Computed values

Q: What does r²SCAN give for FeCo3Ni3B3 (space group P6_3mc)?
A: The modulus of rigidity is 102 GPa and the Young's modulus (Y) is 268 GPa.

Q: What does r²SCAN give for Rh3Sn (space group Pmmn)?
A: The calculated energy gap is 0.00 eV.

Task: estimate the r²SCAN result for Ta3Ru4 (space group R-3).
Answer: atomic volume 15.5 Å³/atom

Task: estimate the r²SCAN result for MnFeIr (space group Imm2).
Answer: modulus of rigidity 93 GPa and Young's modulus (Y) 238 GPa

Task: estimate the r²SCAN+DMFT at 600 K with a fixed double counting, paramagnetic result for Mn2NiCu (space group I4/mmm) (double counting: fixed, bands: r2scan, kelvin: 600).
Answer: calculated paramagnetic-phase band gap from dynamical mean-field theory 0.0 eV, max. long-lived local moment m_z (DMFT, PM phase) 3.12 μB and maximum DMFT instantaneous local moment √⟨m_z²⟩ 3.38 μB

Task: estimate the HSE06 result for Ni2FeSbO6 (space group R3).
Answer: atomic volume 10.5 Å³/atom

Q: What does r²SCAN+rVV10 give for Ni2TeS (space group P1)?
A: The net magnetization is 0.00 μB/atom.

Task: estimate the r²SCAN+U result for Li4Zn7CoMo8Re4O48 (space group R3m).
Answer: ρ_calc 1.64 g/cm3 and formation energy with respect to competing phases 124 meV per atom

Task: estimate the r²SCAN result for β-tellurium trioxide.
Answer: net magnetization 0.00 μB/atom

Task: estimate the r²SCAN result for NiRhAl2 (space group P4/mmm).
Answer: compression modulus 194 GPa

Task: estimate the r²SCAN result for Cu2RuWO6 (space group Pc).
Answer: atomic volume 11.2 Å³/atom

Q: What does r²SCAN+DMFT at 600 K with a fixed double counting give for Fe2AlC (space group P63/mmc) (double counting: fixed, bands: r2scan, kelvin: 600)?
A: The magnetic-ion PDOS normalized to the total DOS at the poorer DMFT gap edge (0 when the gap is absent or determined by a wide band) is 0.00 %.

Task: estimate the r²SCAN result for FeMo2O4 (space group Ima2).
Answer: largest atom-resolved magnetic moment 3.22 μB, magnetic polarization J 0.00 T and energetic preference for ferromagnetism over the lowest-lying alternative ordering -482 meV per magnetic atom

Task: estimate the r²SCAN+rVV10 result for the (103) surface of CdSnSb2 (space group I-42d).
Answer: surface formation energy 0.62 J/m^2

Q: What does r²SCAN give for ScTiPt2 (space group Pmmn)?
A: The ρ_calc is 11.63 g/cm3, the formation energy with respect to competing phases is 12 meV per atom, the energy of cohesion is 6.18 eV atom⁻¹ and the electronic density of states at the Fermi level N(E_F) is 0.45 per eV per atom.

Task: estimate the r²SCAN+U result for Cs3Fe3Ru4O16 (space group P-43m).
Answer: modulus of rigidity 18 GPa and Young's modulus (Y) 46 GPa